Calculated properties

## monoclinic GeSiO<sub>4</sub> (C2)
DFT (PBE) results
calculated VBM–CBM gap: 4.42 eV